Simulation summary

| Crystal | Space group | System | Theory | Remark | Result | expt. |
|---|---|---|---|---|---|---|
| B2 FeRh | Pm-3m | - | DFT (PBE) | - | total magnetic moment per atom 2.09 μ_B/atom | saturation moment per atom 1.85 μB (CsCl-type, polycrystal, 52.0 at.% Rh; high-temperature ferromagnetic phase, extrapolated to 0 K, magnetization) |
| GaAl3Se4 | I-42m, no. 121 | - | PET-OMat-S (machine-learned potential) | - | highest Γ-point phonon frequency of the simulation cell 361.6 cm-1 | - |
| CoIrSi4 | R-3m, no. 166 | - | SevenNet-l3i5 (machine-learned potential) | - | cell volume per atom 14.1 Å³ per atom | - |
| MoSTe | P3m1, no. 156 | neutral Va_Mo (site 4 of 4), 36-atom supercell, referenced to the pure elements | PET-OMat-S (machine-learned potential) | doubtful: it includes the strain energy of another functional's geometry | ΔE_f 2.27 eV | - |
| Ga3AsSb2 | P3m1 | Zn substituting for Ga (next to 3 As and 1 Sb), 1 in 12 | DFT-LDA | - | density of states N(E) averaged over approximately E_F ± 0.4 eV 0.135 states/eV per atom | - |
| (100)-oriented Hf2LaKO6 surface | I-42m, no. 121 | 11.4 Å thick | r2SCAN meta-GGA | - | calculated minimum direct band gap 4.281 eV | - |
| CuGaBr4 | P2/m | - | PET-OMat-S+D3(BJ) (machine-learned potential) | - | cell volume per atom 24.6 Å³ per atom | - |
| (010)-oriented Al4InP3As2 surface | Cm, no. 8 | 6.0 Å thick | PBE+D3(BJ) | - | valence band maximum below the vacuum level 5.43 eV | - |
| NbAlTe4 | P2/m, no. 10 | - | PBE+D3(BJ) | - | cell parameter a 6.293 angstrom; unit-cell edge length b 3.676 angstrom; c 6.877 angstrom; mass density 6.581 g/cm3; average nearest-neighbour interatomic distance 2.756 angstrom; conventional unit cell angle β 90.89 deg | - |
| Ti2MnOs | Fm-3m | Co substituting for Mn, 1 in 8 | r2SCAN+rVV10 | doubtful | cell spin magnetic moment 3.92 Bohr magnetons | - |
| SnPbS2 | Amm2, no. 38 | nanosheet, 3 ML | r2SCAN+rVV10 | doubtful | E_vac − E_CBM 2.50 eV | - |
| TaTiC2 | Pmmn, no. 59 | W_Ti, site fraction 1/8 | r2SCAN meta-GGA | - | ΔE_sub 2.22 eV | - |
| Sn3S4Se2 | Cm, no. 8 | - | PBE+D3(BJ) | - | cell volume per atom 23.6 Å³ per atom | - |
| (110)-oriented ScYN2 surface | P4/mmm, no. 123 | 9.4 Å thick | r2SCAN meta-GGA | - | calculated VBM–CBM gap 0.44 eV | - |
| AlMg4Sb | R-3m, no. 166 | - | SCAN | doubtful | density of states N(E) averaged over approximately E_F ± 0.4 eV 0.182 states/eV per atom | - |
| chromium(II) telluride (CrTe) | Fm-3m, no. 225 | (001) surface, 11.4 Å thick | r2SCAN+rVV10 | - | density of states N(E) averaged over approximately E_F ± 0.2 eV 0.468 states/eV per atom; spin polarisation near the Fermi level 100 %; largest single-site spin moment (m_max) 4.018 Bohr magnetons | - |
| Li3PSe3S | Cm, no. 8 | - | PBE+D3(BJ) | doubtful: it includes the strain energy of another functional's geometry | heat of formation -0.82 eV/atom | - |
| (111)-oriented Ti2Ni surface | Fm-3m, no. 225 | 16.9 Å thick | DFT (PBEsol) | - | density of states N(E) averaged over approximately E_F ± 0.2 eV 1.780 states/eV per atom | - |
| Sn3Ti2Se10 | C2/m, no. 12 | - | r2SCAN+rVV10 | - | density of states N(E) averaged over approximately E_F ± 0.4 eV 0.214 states/eV per atom | - |
| HfSnS2Se2 | Pm | sheet, 2 layers | HSE06 hybrid DFT | doubtful: the gap is so narrow that the bands may be crossed or inverted | calculated minimum direct band gap 1.075 eV | - |
| InGaNSb | R3m | (11-20) surface, 7.8 Å film | DFT (PBEsol) | - | valence band maximum below the vacuum level 4.48 eV | - |
| GaIn3N4 | P3m1, no. 156 | C_N (site 2 of 4), site fraction 1/16 | DFT (PBEsol) | - | cell parameter a 3.446 angstrom; c 11.31 angstrom; average nearest-neighbor distance at the 4-coordinate dopant site 2.091 angstrom; ΔV_atom/V_atom 0.467 % | - |
| (010)-oriented AlGaY2N4 surface | Cm, no. 8 | 5.2 Å thick | HSE06@PBE | - | valence band maximum below the vacuum level 4.43 eV | - |
| SrMg2Bi2 | P-3m1 | (11-20) surface, 7.2 Å film | DFT (PBEsol) | - | E_vac − E_CBM 3.72 eV | - |